| formula | symmetry | system | theory | remark | lowest plasmon energy for the most conductive or the average polarisation [eV] |
|---|---|---|---|---|---|
| ditin trisulfide | R-3m, no. 166 | - | r2SCAN+rVV10, for the best-conducting or the mean polarisation | - | 1.54 |
| Mn7Co | Im-3m, no. 229 | - | r2SCAN, for the best-conducting or the mean polarisation | above a zero of ε1 at 1.55 eV that is too damped to count | 15.27 |
| Sc2Si3 | P6/mmm, no. 191 | - | r2SCAN, for the best-conducting or the mean polarisation | above a zero of ε1 at 1.10 eV that is too damped to count | 16.71 |
| Li5Ti8O16 | P-42m, no. 111 | wavelength: 555, thickness: 200 | r2SCAN, for the best-conducting or the mean polarisation | - | 1.95 |
| Sc5HfTi2N8 | P2/m | - | r2SCAN, for the best-conducting or the mean polarisation | - | 2.00 |
| CsBa7Ta4Nb4O24 | P4mm, no. 99 | - | r2SCAN, for the best-conducting or the mean polarisation | - | 2.09 |
| Nd2BiO2 | I4/mmm | - | r2SCAN, for the best-conducting or the mean polarisation | - | 2.16 |
| CaDyTe2 | P4/mmm, no. 123 | - | r2SCAN, for the best-conducting or the mean polarisation | above a zero of ε1 at 1.69 eV that is too damped to count | 15.23 |
| rock-salt lutetium monotelluride | - | - | r2SCAN+rVV10, for the best-conducting or the mean polarisation | - | 2.66 |
| IrGe | Pnma, no. 62 | - | r2SCAN, for the best-conducting or the mean polarisation | above a zero of ε1 at 1.55 eV that is too damped to count | 21.12 |
| Pr2MgSn4 | Pnma, no. 62 | wavelength: 633, thickness: 10 | PBEsol, for the best-conducting or the mean polarisation | above a zero of ε1 at 2.04 eV that is too damped to count | 12.85 |
| 1T-tantalum(IV) selenide | - | wavelength: 633, thickness: 10 | r2SCAN, for the best-conducting or the mean polarisation | above a zero of ε1 at 2.55 eV that is too damped to count | 21.83 |
| CaTaN2 | Fd-3m, no. 227 | - | r2SCAN, for the best-conducting or the mean polarisation | - | 2.16 |
| Ca3In4O8 | I4/mmm, no. 139 | - | r2SCAN, for the best-conducting or the mean polarisation | - | 2.03 |
| Rb11Ag3O5 | R3m, no. 160 | - | r2SCAN+rVV10, for the best-conducting or the mean polarisation | - | 1.83 |
| Y15Bi4Mg5AsSe15 | P4/mmm, no. 123 | - | r2SCAN+rVV10, for the best-conducting or the mean polarisation | above a zero of ε1 at 1.81 eV that is too damped to count | 15.89 |